According to r²SCAN, W2IrRh (Pmm2) has a density of states within about 0.2 eV of the Fermi energy of 0.654 states/eV per atom, a mean Fermi speed of 5.541 10⁵ m/s, an intraband plasma frequency ωp (isotropic average) of 6.576 eV and a (ρλ)_avg over directions of 7.381 10⁻¹⁶ Ω m².
According to r²SCAN, KCaBr3 (Cmcm) (-2.25% biaxial strain in the (001) plane) (remark: without LO-TO splitting) has a highest-frequency Γ mode without LO–TO splitting of 223 cm⁻¹.
At the MACE-MPA-0 (machine-learned potential) level, Ce2TeH4 (R-3m) shows a c44 of 37.39 GPa, a ν_VRH of 0.194, an aggregate compressional wave velocity VP of 4.312 km/s, a transverse wave speed cT in a polycrystalline solid of 2.656 km/s and a Debye temperature from elastic wave velocities of 351.2 K.
According to HSE06+BSE, NaLiMgS2 (P3m1) has a n_BSE(589 nm) of 2.229.
At the HSE level, BiInTe2 (#12) (remark: doubtful: the gap is so narrow that the bands may be inverted) shows a direction-averaged hole mass mh (harmonic mean) of 0.393 m_0.
At the GGA-PBEsol level, WScO4 (#65) shows a V/N of 11.6 A^3/atom.
In the lab, unstrained FeSi2 (Cmce) shows a band gap of 0.87 eV (direct, optical absorption). According to HISS, linzhiite (FeSi2) ((001)-plane biaxial strain: -0.8%) has a computed band-gap energy of 0.00 eV.
According to HSE, Ti2TaC (#194) has a density of states within about 0.2 eV of the Fermi energy of 0.645 states/eV per atom.
According to HSE, InCsBr2 (#15) has a computed Eg (direct) of 3.011 eV.
At the GGA-PBEsol level, LuHf3Pd4 (Cm) shows a computed band-gap energy of 0.00 eV.
At the BEEF-vdW level, Zr3Hf3C (#1) shows a V/N of 20.7 A^3/atom.
According to LDA, Zn3Hg3SeS3Te2 (#8) (remark: doubtful: it includes the strain energy of another functional's geometry) has a heat of formation of -0.38 eV per atom.